Computed values

compound & space group & functional & result \\
\hline
InV3O8 & P1 & r2SCAN+U and HSE06 & maximum longitudinal piezoelectric coefficient e$_{33}$* 1.50 C m⁻²; maximum longitudinal piezoelectric coefficient d$_{33}$* 13.1 pC/N; largest shear piezoelectric strain coefficient 19.6 pC/N; abs(d$_{h}$) 3.2 pC/N; highest longitudinal piezoelectric coefficient g 71.4 mV m/N; maximum thickness-mode electromechanical coupling coefficient k_t² 6.7 % \\
Ca$_{3}$BaSi$_{10}$O$_{6}$N$_{12}$ & P1, #1 & r2SCAN & maximum longitudinal piezoelectric coefficient e$_{33}$* 1.48 C m⁻²; abs(d$_{h}$) 4.3 pC/N; highest longitudinal piezoelectric coefficient g 184 mV m/N; maximum thickness-mode electromechanical coupling coefficient k_t² 9.0 %; largest thickness-shear coupling k² 44.0 %; maximum effective transverse piezoelectric stress constant of a clamped thin film 3.17 C m⁻² \\
Sm$_{3}$NiAlS$_{7}$ & No. 173 & r2SCAN and HSE06 & maximum longitudinal piezoelectric coefficient e$_{33}$* 0.98 C m⁻²; maximum longitudinal piezoelectric coefficient d$_{33}$* 15.6 pC/N; largest shear piezoelectric strain coefficient 17.0 pC/N; abs(d$_{h}$) 4.0 pC/N; highest longitudinal piezoelectric coefficient g 107 mV m/N; maximum thickness-mode electromechanical coupling coefficient k_t² 6.8 % \\
Ba2MgBiAs & Cmc21 & r2SCAN+rVV10 and r2SCAN & maximum longitudinal piezoelectric coefficient e$_{33}$* 0.45 C m⁻²; maximum longitudinal piezoelectric coefficient d$_{33}$* 15.4 pC/N; largest shear piezoelectric strain coefficient 30.7 pC/N; abs(d$_{h}$) 2.4 pC/N; highest longitudinal piezoelectric coefficient g 98.9 mV m/N; maximum thickness-mode electromechanical coupling coefficient k_t² 2.6 % \\
InAgSiS$_{4}$ & I-4, #82 & r2SCAN & maximum longitudinal piezoelectric coefficient e$_{33}$* 0.27 C m⁻²; maximum longitudinal piezoelectric coefficient d$_{33}$* 7.2 pC/N; largest shear piezoelectric strain coefficient 18.7 pC/N; abs(d$_{h}$) 0.0 pC/N; highest longitudinal piezoelectric coefficient g 89.0 mV m/N; maximum thickness-mode electromechanical coupling coefficient k_t² 1.5 % \\
SnY$_{2}$CaO$_{6}$ & R3, #146 & r2SCAN & maximum longitudinal piezoelectric coefficient e$_{33}$* 0.78 C m⁻²; maximum longitudinal piezoelectric coefficient d$_{33}$* 4.4 pC/N; largest shear piezoelectric strain coefficient 3.8 pC/N; abs(d$_{h}$) 4.6 pC/N; highest longitudinal piezoelectric coefficient g 35.8 mV m/N; maximum thickness-mode electromechanical coupling coefficient k_t² 2.9 % \\
Ga$_{2}$Ag$_{2}$Te$_{3}$S & C2, #5 & r2SCAN+rVV10 and r2SCAN & maximum longitudinal piezoelectric coefficient e$_{33}$* 0.20 C m⁻²; maximum longitudinal piezoelectric coefficient d$_{33}$* 4.1 pC/N; largest shear piezoelectric strain coefficient 11.7 pC/N; highest longitudinal piezoelectric coefficient g 39.5 mV m/N; maximum thickness-mode electromechanical coupling coefficient k_t² 0.5 %; largest thickness-shear coupling k² 1.2 % \\
rhombohedral cesium germanium chloride & R3m, #160 & r2SCAN+rVV10 and r2SCAN & maximum longitudinal piezoelectric coefficient e$_{33}$* 0.50 C m⁻²; maximum longitudinal piezoelectric coefficient d$_{33}$* 13.1 pC/N; largest shear piezoelectric strain coefficient 15.2 pC/N; abs(d$_{h}$) 26.4 pC/N; highest longitudinal piezoelectric coefficient g 132 mV m/N; maximum thickness-mode electromechanical coupling coefficient k_t² 9.5 % \\
AgLa$_{3}$SiSe$_{7}$ & P6$_{3}$, #173 & r2SCAN & maximum longitudinal piezoelectric coefficient e$_{33}$* 0.48 C m⁻²; maximum longitudinal piezoelectric coefficient d$_{33}$* 9.8 pC/N; largest shear piezoelectric strain coefficient 14.1 pC/N; abs(d$_{h}$) 2.3 pC/N; highest longitudinal piezoelectric coefficient g 64.8 mV m/N; maximum thickness-mode electromechanical coupling coefficient k_t² 1.6 % \\
LaMgAl11O19 & P63mc & r2SCAN & maximum longitudinal piezoelectric coefficient e$_{33}$* 0.69 C m⁻²; maximum longitudinal piezoelectric coefficient d$_{33}$* 2.5 pC/N; largest shear piezoelectric strain coefficient 2.5 pC/N; abs(d$_{h}$) 1.4 pC/N; highest longitudinal piezoelectric coefficient g 23.1 mV m/N; maximum thickness-mode electromechanical coupling coefficient k_t² 1.4 % \\
CaV$_{2}$O$_{10}$P$_{2}$ & Fdd2, #43 & r2SCAN+U and HSE06 & maximum longitudinal piezoelectric coefficient e$_{33}$* 0.75 C m⁻²; maximum longitudinal piezoelectric coefficient d$_{33}$* 4.1 pC/N; largest shear piezoelectric strain coefficient 6.7 pC/N; abs(d$_{h}$) 3.2 pC/N; highest longitudinal piezoelectric coefficient g 39.0 mV m/N; maximum thickness-mode electromechanical coupling coefficient k_t² 2.2 % \\
Tl$_{3}$SbS$_{3}$ & R3m, #160 & r2SCAN+rVV10 and r2SCAN & maximum longitudinal piezoelectric coefficient e$_{33}$* 0.30 C m⁻²; maximum longitudinal piezoelectric coefficient d$_{33}$* 9.7 pC/N; largest shear piezoelectric strain coefficient 18.5 pC/N; abs(d$_{h}$) 8.4 pC/N; highest longitudinal piezoelectric coefficient g 51.9 mV m/N; maximum thickness-mode electromechanical coupling coefficient k_t² 1.4 % \\
Ga$_{5}$CuTe$_{8}$ & C2, #5 & r2SCAN+rVV10 and r2SCAN & maximum longitudinal piezoelectric coefficient e$_{33}$* 0.05 C m⁻²; maximum longitudinal piezoelectric coefficient d$_{33}$* 0.9 pC/N; largest shear piezoelectric strain coefficient 2.2 pC/N; abs(d$_{h}$) 0.1 pC/N; highest longitudinal piezoelectric coefficient g 7.7 mV m/N; maximum thickness-mode electromechanical coupling coefficient k_t² 0.0 % \\
VP$_{2}$O$_{7}$ & Fdd2, #43 & r2SCAN+U and HSE06 & maximum longitudinal piezoelectric coefficient e$_{33}$* 0.50 C m⁻²; maximum longitudinal piezoelectric coefficient d$_{33}$* 8.3 pC/N; largest shear piezoelectric strain coefficient 7.8 pC/N; abs(d$_{h}$) 7.7 pC/N; highest longitudinal piezoelectric coefficient g 178 mV m/N; maximum thickness-mode electromechanical coupling coefficient k_t² 9.3 % \\
AlGaSb$_{2}$ & I-42d, #122 & r2SCAN+rVV10 and r2SCAN & maximum longitudinal piezoelectric coefficient e$_{33}$* 0.17 C m⁻²; maximum longitudinal piezoelectric coefficient d$_{33}$* 2.0 pC/N; largest shear piezoelectric strain coefficient 3.7 pC/N; abs(d$_{h}$) 0.0 pC/N; highest longitudinal piezoelectric coefficient g 16.8 mV m/N; maximum thickness-mode electromechanical coupling coefficient k_t² 0.2 % \\
Au$_{2}$SrGeSe$_{4}$ & I222, #23 & r2SCAN+rVV10 and r2SCAN & maximum longitudinal piezoelectric coefficient e$_{33}$* 0.57 C m⁻²; abs(d$_{h}$) 0.0 pC/N; highest longitudinal piezoelectric coefficient g 214 mV m/N; maximum thickness-mode electromechanical coupling coefficient k_t² 4.8 %; maximum effective transverse piezoelectric stress constant of a clamped thin film 1.03 C m⁻² \\